transition-state theory on HSE06-D3(BJ)//r²SCAN+rVV10 predicts that the etch step (*Si)Si(OH)3 + H2O(g) + NH3(g) → *SiH + NH3(g) + Si(OH)4(g) (H2O breaking the last Si-Si back bond, with NH3 as the proton's relay; once the site has reacted with 2 H2O) on Si(111), with one H on each top Si atom (1.15 nm² cell) (remark: r2SCAN+rVV10 missed its lab check on barriers; a higher saddle may lie on the way) has a log10 of the rate constant of crossing the barrier in s⁻¹ (from the adsorbed state, 25 °C) of -5.2, a log10 of the rate constant of crossing the barrier in s⁻¹ (from the adsorbed state, 250 °C) of 1.6 and a log10 of the rate constant of crossing the barrier in s⁻¹ (from the adsorbed state, 600 °C) of 5.1.